DFT results

crystal  symmetry  case  method  remark  result
Ga8PAs7  R3  -  vdW-DF3-opt1  -  computed electronic gap between occupied and empty levels 0.000 eV
Mg₄B₁₅Ge  P1  short dopant–dopant distance  r²SCAN+rVV10  -  computed electronic gap between occupied and empty levels 0.087 eV
Nb₆Mg₃O₁₁  P-3m1  tungsten at the niobium position, 1/12 substitution  hybrid DFT (HSE06)  doubtful: a missing or small moment may come from starting with too little spin, or none  computed electronic gap between occupied and empty levels 0.000 eV
antiperovskite SnBa₃O  Pm-3m  sulfur at the tin position, 1/7 substitution  DFT (r2SCAN)  -  computed electronic gap between occupied and empty levels 0.000 eV
Ga4Al3P4As3  R3m  Pb substituting for Al (site 3 of 3), 1 in 9  hybrid DFT (HSE06)  -  computed electronic gap between occupied and empty levels 0.000 eV
AlIn₅As₄Sb₂  P1  tin at the antimony position (next to 1 Al and 3 In), 1/4 substitution  optPBE-vdW  -  computed electronic gap between occupied and empty levels 0.000 eV
pyrochlore Ti₂Gd₂O₇  -  vanadium at the titanium position, 1/8 substitution  hybrid DFT (HSE06)  -  computed electronic gap between occupied and empty levels 2.952 eV; total spin moment ms of the cell 57 Bohr magnetons; highest spin moment of any atom 6.906 Bohr magnetons
In₆AsSb₅  P1  lead at the indium position (site 3 of 6), 1/18 substitution  hybrid DFT (HSE06)  -  computed electronic gap between occupied and empty levels 0.000 eV
Ag2CdZn3Ga2S8  P1  Ti substituting for Ga (site 2 of 2), 1 in 4  DFT (r2SCAN)  -  computed electronic gap between occupied and empty levels 0.713 eV
SnGe  P-6m2  silicon at the germanium position (site 3 of 3), with 16.7% silicon  DFT (r2SCAN)  -  computed electronic gap between occupied and empty levels 0.000 eV
Hf₂Se₃Te  P2/m  -  r²SCAN-L  -  computed electronic gap between occupied and empty levels 0.000 eV
BiCdKCl₆  P312  neutral chlorine self-interstitial, 27 atoms per supercell  DD-r²SCANH  -  computed electronic gap between occupied and empty levels 4.337 eV; total spin moment ms of the cell 1 Bohr magnetons; highest spin moment of any atom 0.459 Bohr magnetons
V₃SrO₇  Pmmn  -  DSH  -  computed electronic gap between occupied and empty levels 5.997 eV; highest spin moment of any atom 0.837 Bohr magnetons
Al₃In₅As₂Sb₆  Pm  -  rVV10  -  computed electronic gap between occupied and empty levels 0.052 eV
AlInAsSb  Pm  neutral antimony vacancy (next to 2 Al and 2 In), 24 atoms per supercell  hybrid DFT (HSE06)  -  computed electronic gap between occupied and empty levels 0.000 eV
antiperovskite SnCa₃O  Pm-3m  tellurium at the tin position, 1/7 substitution  PBEsol+D3(BJ)  -  computed electronic gap between occupied and empty levels 0.000 eV